r²SCAN+rVV10 gives graphene covered by cubic SrF₂(111) (remark: an idealized interface; this method failed its lab check) an inverse interfacial capacitance density in the optical limit of 9.7 m²/F and a clamped-ion EOT penalty of 3.4 Å.